rocksalt MgO with 2 Mg replaced by Be in a supercell of 16 formula units (one quasi-random cell, (111) film clamped to the lattice of NbN, space group P1) was studied in r2SCAN+rVV10 (remark: not checked against measurements), where its strain energy referenced to the fully relaxed, stress-free cell equals 115.8 meV per formula unit, its mean in-plane stress σ$_{∥}$ (tension positive) equals 16.1 GPa and its applied biaxial strain (positive for tension) equals 5.67 %.
Within GGA-PBEsol, perovskite BaZrO3 ((110) film at 0% biaxial strain, space group P-1) (remark: not checked against measurements; its symmetry isn't settled) is found to have a strain energy referenced to the fully relaxed, stress-free cell of 0.2 meV per formula unit and a mean in-plane stress σ$_{∥}$ (tension positive) of 0.1 GPa.
Within LDA, Ba-substituted perovskite SrTiO$_{3}$ (1 Ba on Sr sites per 4 formula units) ((110) film at +2% biaxial strain, space group Pm) (remark: not checked against measurements; for one orientation of the dopants) is found to have a strain energy referenced to the fully relaxed, stress-free cell of 46.9 meV per formula unit and a mean in-plane stress σ$_{∥}$ (tension positive) of 6.1 GPa.
oxygen-deficient Al-doped rutile TiO$_{2}$ (2 Ti-site Al and 1 O vacancy in 16 f.u.) (lowest arrangement found, (110) film clamped to the lattice of RuO2, space group Cm) was studied in LDA (remark: not checked against measurements; the rutile cell can't hold a distortion that may lower it; for one orientation of the dopants), where its strain energy referenced to the fully relaxed, stress-free cell equals 92.2 meV per formula unit, its mean in-plane stress σ$_{∥}$ (tension positive) equals 6.3 GPa, its basal-parameter misfit strain imposed on the film plane (+ tensile, − compressive) equals -2.33 % and its in-plane strain ε$_{c}$ imposed through lattice constant c (tensile > 0) equals 5.67 %.
Within LDA, perovskite-type SrTiO$_{3}$ ((111) film clamped to the lattice of SrIrO3, space group Cc) (remark: not checked against measurements) is found to have a strain energy referenced to the fully relaxed, stress-free cell of 12.9 meV per formula unit, a mean in-plane stress σ$_{∥}$ (tension positive) of 3.5 GPa and an applied biaxial strain (positive for tension) of 1.05 %.
rutile-structured TiO$_{2}$ with Ti-site Zr substitution (1 in 8 f.u.) ((110) film at -2% biaxial strain, space group Imm2) was studied in LDA (remark: not checked against measurements; for one orientation of the dopants), where its strain energy referenced to the fully relaxed, stress-free cell equals 42.6 meV per formula unit and its mean in-plane stress σ$_{∥}$ (tension positive) equals -11.7 GPa.
Within GGA-PBEsol, Ba-substituted perovskite SrTiO$_{3}$ (4 Ba on Sr sites per 8 formula units) (one quasi-random cell, (001) film at 0% biaxial strain, space group Cc) (remark: not checked against measurements; for one orientation of the dopants) is found to have a strain energy referenced to the fully relaxed, stress-free cell of 0.1 meV per formula unit and a mean in-plane stress σ$_{∥}$ (tension positive) of 0.1 GPa.
perovskite CaTiO3 ((111) film clamped to the lattice of SrRuO3, space group Pc) was studied in r2SCAN+rVV10 (remark: not checked against measurements), where its strain energy referenced to the fully relaxed, stress-free cell equals 68.5 meV per formula unit, its mean in-plane stress σ$_{∥}$ (tension positive) equals 7.4 GPa and its applied biaxial strain (positive for tension) equals 2.65 %.
the Ruddlesden-Popper phase Sr$_{2}$TiO$_{4}$ ((001) film clamped to the lattice of LaNiO3, space group I4/mmm) was studied in LDA (remark: not checked against measurements), where its strain energy referenced to the fully relaxed, stress-free cell equals 72.6 meV per formula unit, its mean in-plane stress σ$_{∥}$ (tension positive) equals -6.8 GPa and its applied biaxial strain (positive for tension) equals -1.97 %.
Ruddlesden-Popper Sr2TiO4 ((001) film at +1% biaxial strain, space group I4/mmm) was studied in GGA-PBEsol (remark: not checked against measurements), where its strain energy referenced to the fully relaxed, stress-free cell equals 15.6 meV per formula unit and its mean in-plane stress σ$_{∥}$ (tension positive) equals 2.6 GPa.
Within r2SCAN+rVV10, Ruddlesden-Popper Sr3Ti2O7 ((001) film at +1% biaxial strain, space group I4/mmm) (remark: not checked against measurements) is found to have a strain energy referenced to the fully relaxed, stress-free cell of 30.0 meV per formula unit and a mean in-plane stress σ$_{∥}$ (tension positive) of 3.1 GPa.
Within LDA, Ca-substituted perovskite SrTiO$_{3}$ (4 Ca on Sr sites per 8 formula units) (one quasi-random cell, (001) film at -3% biaxial strain, space group P42mc) (remark: not checked against measurements; the perovskite cell's tilts and polarity may come from its cation order; for one orientation of the dopants) is found to have a strain energy referenced to the fully relaxed, stress-free cell of 95.0 meV per formula unit.
rutile TiO2 with 2 La for Ti and 1 O vacancy in 8 formula units (lowest arrangement found, (001) film at +2% biaxial strain, space group P1) was studied in LDA (remark: not checked against measurements; the rutile cell is partly reconstructed), where its strain energy referenced to the fully relaxed, stress-free cell equals 13.5 meV per formula unit and its mean in-plane stress σ$_{∥}$ (tension positive) equals 3.1 GPa.
rutile TiO2 with 2 Al for Ti and 1 O vacancy in 8 formula units (lowest arrangement found, (001) film clamped to the lattice of RuO2, space group Cm) was studied in LDA (remark: not checked against measurements), where its strain energy referenced to the fully relaxed, stress-free cell equals 16.5 meV per formula unit, its mean in-plane stress σ$_{∥}$ (tension positive) equals -5.7 GPa and its applied biaxial strain (positive for tension) equals -1.63 %.
rutile TiO2 with 1 Sn for Ti in 8 formula units ((001) film at -2% biaxial strain, space group Immm) was studied in r2SCAN+rVV10 (remark: not checked against measurements; functionals give different space groups), where its strain energy referenced to the fully relaxed, stress-free cell equals 29.7 meV per formula unit and its mean in-plane stress σ$_{∥}$ (tension positive) equals -7.9 GPa.
rocksalt MgO with 1 Mg replaced by Be in a supercell of 16 formula units ((001) film at +2% biaxial strain, space group Cm) was studied in LDA (remark: not checked against measurements), where its strain energy referenced to the fully relaxed, stress-free cell equals 13.4 meV per formula unit and its mean in-plane stress σ$_{∥}$ (tension positive) equals 5.8 GPa.